Computed values

- UTcC2(001) slab (Pnma), 16.4 Å film: DFT-PBEsol work function φ 4.69 eV
- Co2Hf3Ge4(010) slab (C2/m), 6.0 Å film: PET-OMat-S (machine-learned potential) specific surface energy 1.47 J m⁻²
- CsLuTe2 (R-3m): PET-OMAD-S (machine-learned potential) heat of formation -1.17 eV atom⁻¹
- CuCo2Te4 (I41/amd), P_Te defect, 1 in 16: OFR2 (remark: doubtful: it includes the strain energy of another functional's geometry) ΔE_sub 0.42 eV
- Ni3Fe (P4/mmm), (110) surface, 3.5 Å film: hybrid DFT (HSE06) (remark: doubtful) work function φ 4.37 eV
- TaMoReS6 (Cm): PET-OMAD-S+D3(BJ) (machine-learned potential) heat of formation -1.03 eV atom⁻¹
- BiAlB2O6 (C2): DFT-PBEsol (remark: doubtful) hole effective mass m_h* harmonically averaged over directions 2.012 m₀
- Th3P4 (I-43d): DFT (r2SCAN) a 8.675 Å [measured: a = 8.62 Å (Th3P4 type)]
- MgTaRu2(110) slab (Fm-3m), 8.8 Å film: WC (remark: doubtful: it includes the strain energy of another functional's geometry) specific surface energy 2.50 J m⁻²
- As2S5 (C2/c), Se_S defect (site 2 of 3), 1 in 20: SevenNet-l3i5+D3(BJ) (machine-learned potential) (remark: doubtful: it relaxed to a cell whose proportions differ from the given one's by over 8%) ΔE_sub 0.27 eV
- Sr2ZnAsBi (Cmc21), neutral V_Bi defect, 30-atom cell: hybrid DFT (HSE06) computed max. energy gap near E_F 0.620 eV, computed occupied-unoccupied gap 0.000 eV
- Mn2NiAs (F-43m): optPBE-vdW mean density of states in a window of roughly ±0.4 eV centred on E_F 0.915 states/eV per atom, spin polarization near E_F 0.39 %, maximum local spin moment 2.850 μ_B